Simulation summary

Formula & Symmetry & Functional & Result \\
\hline
NpCoRbS3 & P21/m, #11 & r²SCAN+rVV10 & sizes of spin moments (with spin-orbit coupling, Co) 1.88 μB; sizes of spin moments (with spin-orbit coupling, Np) 2.96 μB \\
OsHgNaO4 & Cmcm, #63 & r²SCAN+rVV10 & sizes of spin moments (with spin-orbit coupling, Os) 0.29 μB \\